Within DFT-HSE06, ZnAlAsSe in R3m ((0001) in-plane biaxial strain of -0.5%) is found to have a calculated smallest direct gap of 2.458 eV.

YGaF6 in Fm-3m was studied in r2SCAN+D3(BJ)-ATM, where its calculated smallest direct gap equals 7.635 eV.